Simulation summary

When In₄Ni₂Y [I4/mmm] is calculated with PBEsol, the ρ(300 K) is 57.5 micro-ohm cm. We ran r2SCAN on AlZn₂SrGe [I4mm] and found that its ρ(300 K) is 17.4 micro-ohm cm. We ran PBEsol on Si₂Sn [P4/nmm] and found that its ρ(300 K) is 15.7 micro-ohm cm. When GaAuCa₄ [P4/mmm] (at the lattice parameters of Sr₄AuGa) is calculated with r2SCAN, the ρ(300 K) is 34.5 micro-ohm cm. When Hf4AlAsN2 [P-6m2] is calculated with PBEsol, the ρ(300 K) is 33.5 micro-ohm cm. When MoTa₂Ti [P4/mmm] is calculated with PBEsol, the ρ(300 K) is 28.6 micro-ohm cm. We ran PBEsol on Hf₂CSe [R3m] and found that its ρ(300 K) is 24.2 micro-ohm cm. We ran r2SCAN on ordered In₀.₅Ga₀.₅Te [P4/mmm] (3 GPa) and found that its ρ(300 K) is 22.8 micro-ohm cm. We ran PBEsol on ordered Hf₂In₀.₅Al₀.₅ [P6̄m2] and found that its ρ(300 K) is 54.4 micro-ohm cm. We ran PBEsol on CaAl2SiSn [P3m1] and found that its ρ(300 K) is 49.3 micro-ohm cm. When VHfCSi [Pmn2₁] is calculated with PBEsol, the ρ(300 K) is 90.6 micro-ohm cm. We ran r2SCAN on LuScTe [P4/nmm] and found that its ρ(300 K) is 41.0 micro-ohm cm. We ran r2SCAN on CuCo₂Si₂ [P4/mbm] and found that its ρ(300 K) is 13.3 micro-ohm cm. When Al₂CuTa₃ [P2/m] is calculated with r2SCAN, the ρ(300 K) is 23.6 micro-ohm cm. We ran PBEsol on ScLaSe₂ [R3m] and found that its ρ(300 K) is 33.4 micro-ohm cm. We ran PBEsol on CuBa₂O₄ [I4/mmm] and found that its ρ(300 K) is 76.6 micro-ohm cm. When Ir₂Ti₃Si₃ [P6̄2m] (at the lattice parameters of Ti₃Ir₂Ge₃) is calculated with PBEsol, the ρ(300 K) is 62.3 micro-ohm cm. When Ga₂PtSrSi [I4mm] (at the lattice parameters of SrPtAl₂Si) is calculated with r2SCAN, the ρ(300 K) is 18.4 micro-ohm cm. We ran PBEsol on CoScC₂ [P4/nmm] and found that its ρ(300 K) is 12.5 micro-ohm cm. We ran PBEsol on GaZn₂Ru [P6₃/mmc] and found that its ρ(300 K) is 31.1 micro-ohm cm. When Sc4NS3 [Cmmm] is calculated with r2SCAN, the ρ(300 K) is 37.0 micro-ohm cm. When RhMo₂Ta₃ [P4/mmm] is calculated with PBEsol, the ρ(300 K) is 24.8 micro-ohm cm. We ran PBEsol on ZrNi2Sb [P63/mmc] and found that its ρ(300 K) is 53.9 micro-ohm cm. We ran PBEsol on InTi [P4/mmm] and found that its ρ(300 K) is 16.1 micro-ohm cm.